Computed values

At the r2SCAN+rVV10 level, one Ag atom on suspended single-layer 1H-MoS₂ with two adjacent S2 double vacancies, each an empty column (where the atom settles on the sheet) shows a Bader charge of Ag of 0.15 e, a Hirshfeld moment on Ag of 0.02 Bohr magnetons, a total magnetic moment of 1 Bohr magnetons and a d_min(Ag–Mo) of 2.79 angstrom.

At the r2SCAN-D4//ωB97X-D3(BJ) level, the gas-phase dissociative electron attachment e⁻ + IrH(PF3) → IrH + PF3⁻ (remark: not checked against measurements; includes a large, rough spin-orbit shift) shows a thermodynamic threshold (T = 0 K) of 2.68 eV.

According to ωB97X-D3(BJ), gaseous C2F2⁻ (doublet, anion of: difluoroacetylene) has a r(C–F) of 1.388 angstrom and a carbon–carbon distance of 1.318 angstrom.

At the HSE06-D3(BJ)//r2SCAN+rVV10 level, the reaction HfCl3* → HfCl2* + Cl* (further dissociation; following HfCl4 → HfCl3* + Cl*; the grafted Hf is bonded to three O of the surface) on bare anatase TiO₂ (101) slab (slab model with a 1.16 nm² lateral cell) (remark: not checked against measurements) shows an activation energy E_a of 0.08 eV and a reverse reaction barrier of 0.01 eV.

According to HSE06 on r2SCAN geometries, an O atom (bonded to 2 Ga and 1 Zn; 2.94 Å from the defect) at an O vacancy (charge +2; the missing O was bonded to 2 In and 2 Ga; nearest metals Ga at 2.2 Å, In at 2.3 Å, In at 2.5 Å, Ga at 2.8 Å and Zn at 3.3 Å) in amorphous InGaZnO_x (In/Ga/Zn molar ratio 4/1/1) (remark: such values missed their lab check; a learned potential made the glass; includes a lasting rearrangement of the glass) has a ¹⁷O NMR quadrupolar coupling parameter C_Q of 3.75 MHz.

At the ωB97X-D3(BJ) level, gaseous FeF2(CO)⁻ (quartet, anion of: carbonyldifluoroiron) shows a Fe–F interatomic distance (central atom to ligand) of 1.896 angstrom, a d(Fe–C) of 1.798 angstrom, a C-Fe-F bond angle of 122 ° and a F–Fe–F valence angle of 117 °.

At the optB88-vdW//rev-vdW-DF2 level, the reaction RhCl(PF3)2* → RhCl(PF3)* + PF3* on Rh(111) precovered with 10.2 Si per nm² (1.57 nm² cell) (remark: the same calculation in rev-vdW-DF2 missed its lab check on clean surfaces' barriers; the surface itself rearranges; only an estimate, as no saddle converged; the clean surface's value is doubtful) shows a coverage-induced shift of the transition-state energy from its clean-surface value, both relative to the gas phase of -0.06 eV.

According to r2SCAN, an O atom (bonded to 2 In and 1 Ga; 3.01 Å from the defect) at an O vacancy holding two H (charge 0; as two H on metals; the missing O was bonded to 1 In, 1 Ga and 1 Zn; nearest metals Zn at 1.9 Å, Ga at 1.9 Å, In at 2.3 Å, Zn at 3.4 Å and Zn at 3.5 Å) in amorphous InGaZnO_x (In/Ga/Zn molar ratio 5/1/6) (remark: not checked against measurements; a learned potential made the glass; with the core hole its sign may differ) has an O 1s binding energy shift without final-state effects, relative to the O average in the defect-free film of -0.23 eV and an initial-state oxygen 1s core-electron binding energy minus that of the same atom without the defect of -0.12 eV.

According to HSE06 on r2SCAN geometries, an In atom (bonded to 5 O; 3.62 Å from the defect) at interstitial H (charge -1; as H on metal; nearest metals In at 1.8 Å, In at 2.5 Å, In at 2.9 Å, In at 3.2 Å and Zn at 3.3 Å) in amorphous InGaZnO_x (In/Ga/Zn molar ratio 2/1/3) (remark: such values missed their lab check, which had only other elements; a learned potential made the glass; usually not the lowest form at this charge) has a ¹¹⁵In C_Q of -240 MHz.

According to ωB97M-V//r2SCAN+rVV10, the reaction Hf* + 4 Cl* + 2 PEt3(g) → Hf vacancy + HfCl4(PEt3)2(g) at a top Hf atom (originally bonded to 4 O and 3 Cl) on chlorinated monoclinic HfO2(-111), with 9.2 Cl per nm² (1.31 nm² cell) (remark: not checked against measurements; includes the strain of a crowded layer; may include a rearrangement of the surface) has an overall reaction energy, normalized per atom removed of -0.41 eV.

According to r2SCAN-D4//ωB97X-D3(BJ), the gas-phase DEA reaction TaO₂Cl + e⁻ → TaOCl⁻ + O (remark: not checked against measurements) has a thermodynamic threshold (T = 0 K) of 5.30 eV.

According to r2SCAN+rVV10, adsorbed CF₂ on an unsupported MoS₂ monolayer (non-dissociative adsorption, θ = 0.72 nm⁻²) has a net Bader charge of the adsorbate of -0.02 e and a vacuum level shift upon adsorption of -0.06 eV.

At the r2SCAN+rVV10 level, the reaction [C4H9S]* + HfCl4 → Cl* + [C4H9S]HfCl3 at a full inhibitor layer of butanethiol (bound by BuSH + OH* → C4H9S* + H2O; 5.7 per nm²) on Co native oxide surface model: wurtzite CoO(0001), 5.7 OH/nm², all bridging (1.40 nm² of surface per supercell) (remark: not checked against measurements; from a constrained structure, not a true saddle) shows an E_TS relative to the separated reactants of 2.53 eV and a transition-state energy relative to the adsorbed state of 2.85 eV.

At the transition-state theory on r2SCAN+rVV10 (no better than guessing on published processes) level, the initial uptake of tricarbonyl(cycloheptatriene)molybdenum after the inhibitor acetylacetone (enol) (100 Pa; a layer with a one-molecule gap in each cell wherever it stays) on bare Mo(110) vs. a-SiO₂ (4.1 OH/nm²) (at 10 Pa precursor) (remark: this method missed its lab check on sticking probabilities; first steps on ideal surfaces, not a film's selectivity; one patch of a glass that a learned potential made; the limits are for a further step that takes 1 s or no time; the slab has a lower form; this approach missed its lab check on selectivity; uptake on Mo(110) is rough; uptake on SiO2 may be too low) shows a lower bound on the base-10 logarithm of the uptake rate on Mo(110) relative to SiO₂ at 150 °C of 0.8, a lower bound on the base-10 logarithm of the uptake rate on Mo(110) relative to SiO₂ at 250 °C of -2.7, a lower bound on the base-10 logarithm of the uptake rate on Mo(110) relative to SiO₂ at 350 °C of -4.7, a maximum log10 ratio of uptake rates, Mo(110) over SiO₂, at 150 °C (upper bound) of 6.4, a maximum log10 ratio of uptake rates, Mo(110) over SiO₂, at 250 °C (upper bound) of 8.5 and a maximum log10 ratio of uptake rates, Mo(110) over SiO₂, at 350 °C (upper bound) of 10.0.

At the ωB97X-D3(BJ) level, gaseous CoCl⁺ (quartet, cation of: cobalt monochloride) shows a Hirshfeld charge on Co of 1.00 e, a Hirshfeld charge on Cl of 0.00 e, a Co Hirshfeld spin population of 2.70 and a Cl Hirshfeld spin population of 0.30.

According to r2SCAN with semicore states, an O atom (bonded to 1 In and 3 Zn at 1.92 to 2.36 Å) in amorphous InGaZnO₄ quenched at 3 K/ps (quenched structure 1, no defects) (remark: such values missed their lab check; a learned potential made the glass) has a ¹⁷O NMR quadrupolar coupling parameter C_Q of -2.35 MHz.

At the PBE0-D3(BJ)//ωB97X-D3(BJ) level, the fragmentation of an isolated SiH₂(C₂H₄) molecule into SiH₂⁻ and C₂H₄ upon electron attachment (remark: not checked against measurements) shows a thermodynamic threshold (T = 0 K) of 0.92 eV.

At the transition-state theory on RPBE//r2SCAN+rVV10 level, the etch step CH3F(g) → CH3 (on 1 O) + F (on 1 Mg) (CH3F breaking its C-F bond) on bare MgO(100) (1.41 nm² cell) (remark: not checked against measurements) shows a log10 of the elementary-step rate per free surface site in s⁻¹ from the gas at p = 1 Torr and T = 25 °C of -36.0, a log10 of the elementary-step rate per free surface site in s⁻¹ from the gas at p = 1 Torr and T = 250 °C of -19.5 and a log10 of the elementary-step rate per free surface site in s⁻¹ from the gas at p = 1 Torr and T = 600 °C of -10.4.

According to HSE06-D3(BJ)//r2SCAN+rVV10 with a CCSD(T) cluster correction, the etch step (*N)2(*NH)Si(OH) + HCl(g) → (*N)2SiCl(OH)···*NH2 (HCl adding across the Si-N back bond (to *NH)) on β-Si₃N₄(0001) slab capped with 6.0 NH₂/nm² and 6.0 NH/nm² (simulation box with 1.50 nm² in-plane area) (remark: not checked against measurements) has an energy of adsorption before reaction (negative = favourable) of -0.47 eV.

At the RPBE//rev-vdW-DF2 level, adsorbed HCOO on the (211) surface of iridium (slab area 1.09 × 10⁻¹⁴ cm² per cell) (remark: lies above a mixture of thinner and denser layers in rev-vdW-DF2) shows an adlayer formation energy per adsorbate at 6.4 nm⁻², from H₂O(g), CH₄(g) and H₂(g) of 2.06 eV.

According to r2SCAN, Ti at the [001] Σ13 (510) symmetric tilt grain boundary in fcc Cu (one solute per 0.98 nm² of boundary area) (remark: only its sign was checked against measurements) has a ΔW_sep per solute atom (Rice-Wang), as-cleaved solute site, negative for embrittlement of 1.04 eV and a change in work of separation per area, solute retained at the site exposed by cleavage of 0.17 J/m^2.

At the PBEsol (partly with r2SCAN force constants) + T-matrix and Boltzmann transport level, a substitutional fluorine impurity at the arsenic site (F(As)) in cubic BAs in F4̄3m (defect charge -1, spin moment 1 μ_B, off-site F configuration, n_def = 1×10²⁰ cm⁻³, scattering by free carriers excluded) (remark: the same calculation in r2SCAN missed its lab check on dopants that give free carriers; leaves out scattering by the defect's spin or reorientation) shows a drop in κ_lat at T = 300 K of 93 % and a Δ(1/κ) at 300 K of 9.8 m K/kW.

At the B2GP-PLYP-D3(BJ)//ωB97X-D3(BJ) level, the gas-phase dissociation Me2SO2 → CH3SO2 + CH3 (parent molecule: dimethyl sulfone) (remark: not checked against measurements) shows a ΔE_diss(0 K) of 2.90 eV.

At the transition-state theory on r2SCAN+rVV10 level, the reaction [C4H9S]* + AlCl3 → Cl* + [C4H9S]AlCl2* at a full inhibitor layer of butanethiol (bound by BuSH → C4H9S* + ½ H2; 5.7 per nm²), less one molecule per cell, on pristine Ru(0001) (cell footprint 1.57 nm², gas pressure set to 10 Pa) (remark: not checked against measurements; a higher saddle may lie on the way; an unconfirmed saddle; the product can fall back, so it assumes a further step that takes 1 s; the separated products may be too high; with estimated vibrations) shows a lg(r_net / s⁻¹) per site, competing pathways excluded, T = 150 °C of -8.4, a lg(r_net / s⁻¹) per site, competing pathways excluded, T = 250 °C of -6.8 and a lg(r_net / s⁻¹) per site, competing pathways excluded, T = 350 °C of -5.7.

According to BEEF-vdW on rev-vdW-DF2 geometries, an ordered monolayer of the phosphonic acid C2H7O3P (R-PO(OH)2 → RPO3H* + H*, R = ethyl, H* on a surface anion) on bare monoclinic WO3(001) (1.84 molecules per nm², 1 per cell) (remark: this kind of calculation missed its lab check; such changes were mostly too negative; protons moved, so the layer isn't quite the equation's product) has a work function change upon coating (vacuum level shift, no band bending) of -1.17 eV.

According to CCSD(T)//ωB97X-D3(BJ), the gas-phase ion-pair formation e⁻ + InH3(NHMe2) → InH2(NHMe2)⁺ + H⁻ + e⁻ (remark: not checked against measurements) has a thermodynamic threshold (T = 0 K) of 7.92 eV.

According to ωB97M-V/SMD//B3LYP-D4, the intermediate in the aqueous oxidation of the Si-H bond of SiF3-H by HO2⁻ (3 further explicit waters, etchant at 1 mol/L, multistep oxidation; at this point: adduct) has a Wiberg bond order between the central Si and the leaving H of 0.80, an IAO-derived charge of the silicon center of 1.77 e, an IAO charge q(H) of the leaving atom of -0.25 e and a Wiberg bond order of the new Si–O bond of 0.55.

According to HSE06 ΔSCF on r2SCAN+rVV10 geometries, amorphous SiO2 with 2.1 OSiMe3 and 2.1 OH per nm² (remark: its lab check passed, but had no case like this; one small patch, and a learned potential made the glass; the surface is metastable, as it has a lower form) has an interior Si 2p3/2 BE (depth ≈ 7 Å, vs. E_vac, one-point calibration to experiment) of 108.42 eV and an interior O 1s BE (depth ≈ 7 Å, vs. E_vac, one-point calibration to experiment) of 537.54 eV.

At the ωB97M-V/C-PCM//B3LYP-D4 with no outer waters level, the reaction [WOF₂(OH)(H₂O)₂] + HF ⇌ [WOF₃(H₂O)₂] + H₂O in aqueous solution (remark: not checked against measurements, and ωB97M-V/SMD's mean absolute error on binding constants is 8.1 log units) shows a decimal logarithm of the equilibrium constant K at 25 °C of 6.9.

According to harmonic transition-state theory on r2SCAN+rVV10//rev-vdW-DF2, the bond-breaking step that turns adsorbed Ti(NH₂)Cl into adsorbed Ti(NH₂) plus chlorine adatom on N/Ti-terminated TiN(100) (remark: the same calculation in rev-vdW-DF2 missed its lab check on barriers) has a log10 k_fwd (s⁻¹) at 200 °C of -5.5, a log10 k_fwd (s⁻¹) at 300 °C of -2.3, a log10 k_fwd (s⁻¹) at 400 °C of -0.1 and a log10 of the reverse rate coefficient in s⁻¹ per surface site at 300 °C, for unit coverages of the reacting species of 10.5.

At the HSE06 level, Si DB with Si_2O backbonding near the Al₂O₃/Si(001) interface (0.6 Å into the Si from interface 1, the upper (001) face of Si against Al2O3, total charge 0, reaction: Si• + H2 → Si-H + H) (remark: one path at one site in one model; the released atom ends up bonded, not free; may include a change elsewhere in the stack; this method missed its lab check) shows a barrier for the forward reaction of 0.88 eV.

At the LDA level, polar orthorhombic (Pca21) Hf0.25Zr0.75O2 with Ce on 6.25% of the cation sites (stress-free, one quasi-random Zr23Hf7Ce2O64 cell) (remark: not checked against measurements) shows an ε_∞ (mean) of 5.58.